DFT results

| Formula | Case | Method | Remark | IR intensity per cell with the field normal to the surface [km/mol] |
|---|---|---|---|---|
| Q³ α-cristobalite SiO₂(101) surface (4.9 SiOH nm⁻²) | band of the Si-O stretch of OH bonded to Si (mixed with the motion of the slab's own bonds; bend of OH bonded to Si; the higher in wavenumber of 2 such; 6 modes per cell) at the reacting site after the step Hf-O-H* + HfCl4 → Hf-O-HfCl3* + HCl (earlier: HfCl4 binds at O-H and loses Cl as HCl, then H2O replaces the grafted group's Cl with OH, releasing HCl (three times)), 1.6 nm² cell | rev-vdW-DF2 | not checked against measurements; the product may have lower forms | 70 |